DFT results

Ca1 O10 Sn4 Sr1 (P1, No. 1); r2SCAN meta-GGA (remark: doubtful); direction-averaged hole mass mh (harmonic mean): 2.382 m₀
Al1 La2 Lu1 O6 (Pm, No. 6), +2% uniaxial strain along [001]; DFT (PBEsol) (remark: doubtful); direction-averaged hole mass mh (harmonic mean): 2.213 m₀
K2MgI4 (Cmmm); r2SCAN meta-GGA; direction-averaged hole mass mh (harmonic mean): 0.989 m₀; Hill shear modulus: 6.45 GPa; E_VRH: 16.14 GPa; ν (Hill average): 0.250; longitudinal sound velocity vl (polycrystalline): 2.491 km/s
Cl10 H6 Pb4 Si4 (P-1, No. 2), -1.2% uniaxial strain along [100]; GLLB-SC (remark: doubtful); direction-averaged hole mass mh (harmonic mean): 6.694 m₀